Calculated properties

| Compound | Symmetry | Functional | Remark | Result |
|---|---|---|---|---|
| ZrTaMn$_{4}$ | R3m | DFT (r2SCAN) | - | maximum on-site magnetic moment 3.03 Bohr magnetons; J$_{s}$ 0.58 T; abs(P(E$_{F}$)) 21 % |
| Mn$_{3}$AlO$_{6}$ | Ia$\bar{3}$ | r2SCAN+U | - | maximum on-site magnetic moment 3.31 Bohr magnetons; J$_{s}$ 0.00 T; ferromagnetic stabilization energy relative to the lowest competing magnetic order -17 meV per magnetic atom |
| ScHfMnCo$_{3}$ | R3m | r2SCAN+rVV10 | - | maximum on-site magnetic moment 2.85 Bohr magnetons; J$_{s}$ 0.74 T; abs(P(E$_{F}$)) 31 %; ferromagnetic stabilization energy relative to the lowest competing magnetic order 66 meV per magnetic atom |
| Ti4Al2N | P-3m1 | SCAN | the magnetic order is undecided | maximum on-site magnetic moment 0.09 Bohr magnetons; J$_{s}$ 0.04 T; abs(P(E$_{F}$)) 13 %; ferromagnetic stabilization energy relative to the lowest competing magnetic order -2 meV per magnetic atom |
| Ti3Mn3Ge2Si | P-62m | DFT (r2SCAN) | - | maximum on-site magnetic moment 3.22 Bohr magnetons; J$_{s}$ 0.67 T; abs(P(E$_{F}$)) 45 %; ferromagnetic stabilization energy relative to the lowest competing magnetic order 94.4 meV per magnetic atom |
| Mn$_{2}$Ni$_{3}$Ga | P6$_{3}$/mmc | DFT (r2SCAN) | - | maximum on-site magnetic moment 3.99 Bohr magnetons; J$_{s}$ 0.00 T; abs(P(E$_{F}$)) 0.00 %; ferromagnetic stabilization energy relative to the lowest competing magnetic order -7 meV per magnetic atom |
| BiMnRhSe$_{4}$ | P2$_{1}$/c | r2SCAN+rVV10 | - | maximum on-site magnetic moment 4.24 Bohr magnetons; J$_{s}$ 0.00 T; ferromagnetic stabilization energy relative to the lowest competing magnetic order -30 meV per magnetic atom |
| LaV3O6 | P21/c | r2SCAN+U | - | maximum on-site magnetic moment 1.54 Bohr magnetons; J$_{s}$ 0.00 T; ferromagnetic stabilization energy relative to the lowest competing magnetic order -9 meV per magnetic atom |
| TaFeCoAl | F$\bar{4}$3m | DFT (r2SCAN) | - | maximum on-site magnetic moment 1.37 Bohr magnetons; J$_{s}$ 0.00 T; abs(P(E$_{F}$)) 0.00 %; ferromagnetic stabilization energy relative to the lowest competing magnetic order -72 meV per magnetic atom |
| GdBi$_{3}$O$_{6}$ | P$\bar{1}$ | r2SCAN+rVV10 | - | maximum on-site magnetic moment 6.85 Bohr magnetons; J$_{s}$ 0.00 T; ferromagnetic stabilization energy relative to the lowest competing magnetic order -2 meV per magnetic atom |
| hexagonal YMn2Co3 | P6/mmm | DFT (r2SCAN) | - | maximum on-site magnetic moment 3.35 Bohr magnetons; J$_{s}$ 1.44 T; abs(P(E$_{F}$)) 52 %; ferromagnetic stabilization energy relative to the lowest competing magnetic order 96 meV per magnetic atom |
| ZnFe$_{2}$GeN$_{4}$ | Pc | DFT (r2SCAN) | - | maximum on-site magnetic moment 3.36 Bohr magnetons |
| ScZr4Ti3Fe16 | P-43m | DFT (r2SCAN) | - | maximum on-site magnetic moment 2.52 Bohr magnetons; J$_{s}$ 0.93 T; abs(P(E$_{F}$)) 2 % |
| V$_{2}$GaSn | Cmmm | DFT (r2SCAN) | - | maximum on-site magnetic moment 2.08 Bohr magnetons; J$_{s}$ 0.00 T; abs(P(E$_{F}$)) 0.00 % |
| CuCo2Se3 | R3m | r2SCAN+rVV10 | - | maximum on-site magnetic moment 2.22 Bohr magnetons; J$_{s}$ 0.00 T |
| CaMnTiN$_{3}$ | Pnma | r2SCAN+rVV10 | - | maximum on-site magnetic moment 2.65 Bohr magnetons; J$_{s}$ 0.00 T; abs(P(E$_{F}$)) 0.00 %; ferromagnetic stabilization energy relative to the lowest competing magnetic order -187 meV per magnetic atom |
| GdB2C | P42/mbc | DFT (r2SCAN) | the magnetic order is undecided | maximum on-site magnetic moment 6.97 Bohr magnetons; J$_{s}$ 0.00 T; abs(P(E$_{F}$)) 0.00 %; ferromagnetic stabilization energy relative to the lowest competing magnetic order -3 meV per magnetic atom |
| La3TiO6 | F-43m | r2SCAN+U | - | maximum on-site magnetic moment 0.15 Bohr magnetons; J$_{s}$ 0.06 T; abs(P(E$_{F}$)) 99 % |
| NiRe2O8 | P-3m1 | r2SCAN+U | the magnetic order is undecided | maximum on-site magnetic moment 1.73 Bohr magnetons; J$_{s}$ 0.13 T; ferromagnetic stabilization energy relative to the lowest competing magnetic order 0.0 meV per magnetic atom |
| YSc2Ge | Pnma | DFT (r2SCAN) | - | maximum on-site magnetic moment 0.41 Bohr magnetons; J$_{s}$ 0.00 T; abs(P(E$_{F}$)) 0.00 %; ferromagnetic stabilization energy relative to the lowest competing magnetic order -15 meV per magnetic atom |
| CuNi$_{2}$CrO$_{6}$ | P2$_{1}$/m | r2SCAN+U | the magnetic order is undecided | maximum on-site magnetic moment 1.67 Bohr magnetons; abs(P(E$_{F}$)) 100 % |
| rhombohedral RbLi6Ni2N3 | R-3m | DFT (r2SCAN) | - | maximum on-site magnetic moment 0.68 Bohr magnetons; J$_{s}$ 0.00 T; ferromagnetic stabilization energy relative to the lowest competing magnetic order -30.7 meV per magnetic atom |
| YScMnNiIr | Pnma | DFT (r2SCAN) | - | maximum on-site magnetic moment 3.66 Bohr magnetons; J$_{s}$ 0.00 T; abs(P(E$_{F}$)) 0.00 %; ferromagnetic stabilization energy relative to the lowest competing magnetic order -73 meV per magnetic atom |
| Co$_{2}$Pd$_{3}$ | P4$_{1}$32 | DFT (r2SCAN) | - | maximum on-site magnetic moment 2.21 Bohr magnetons; J$_{s}$ 0.88 T; abs(P(E$_{F}$)) 78 %; ferromagnetic stabilization energy relative to the lowest competing magnetic order 86 meV per magnetic atom |
| Mn4GaAl5 | C2/m | DFT (r2SCAN) | - | maximum on-site magnetic moment 3.04 Bohr magnetons; J$_{s}$ 0.89 T; abs(P(E$_{F}$)) 18 %; ferromagnetic stabilization energy relative to the lowest competing magnetic order 24 meV per magnetic atom |
| PtIr$_{2}$O$_{6}$ | R$\bar{3}$m | DFT (r2SCAN) | the magnetic order is undecided | maximum on-site magnetic moment 0.22 Bohr magnetons; J$_{s}$ 0.00 T; abs(P(E$_{F}$)) 0.00 %; ferromagnetic stabilization energy relative to the lowest competing magnetic order 0.0 meV per magnetic atom |
| NiTi$_{5}$P$_{2}$S$_{4}$ | Pmma | DFT (r2SCAN) | the magnetic order is undecided | maximum on-site magnetic moment 0.38 Bohr magnetons; J$_{s}$ 0.04 T; abs(P(E$_{F}$)) 30 % |
| tetragonal KTi2BiTe | I4mm | DFT (r2SCAN) | - | maximum on-site magnetic moment 1.49 Bohr magnetons; J$_{s}$ 0.00 T; abs(P(E$_{F}$)) 0.00 %; ferromagnetic stabilization energy relative to the lowest competing magnetic order -15 meV per magnetic atom |
| Ga3CrTe6 | P21/m | r2SCAN+rVV10 | the magnetic order is undecided | maximum on-site magnetic moment 3.27 Bohr magnetons; J$_{s}$ 0.13 T; abs(P(E$_{F}$)) 57 %; ferromagnetic stabilization energy relative to the lowest competing magnetic order 0.0 meV per magnetic atom |
| ZnFeMoO$_{4}$ | Imma | r2SCAN+U | - | maximum on-site magnetic moment 3.99 Bohr magnetons; J$_{s}$ 0.00 T; ferromagnetic stabilization energy relative to the lowest competing magnetic order -137 meV per magnetic atom |
| CuMn2O4 | P-1 | r2SCAN+U | - | maximum on-site magnetic moment 3.31 Bohr magnetons; J$_{s}$ 0.00 T; ferromagnetic stabilization energy relative to the lowest competing magnetic order -69 meV per magnetic atom |
| W2Mo2Mn | P4/nmm | DFT (r2SCAN) | - | maximum on-site magnetic moment 3.88 Bohr magnetons; J$_{s}$ 0.00 T; abs(P(E$_{F}$)) 0.00 % |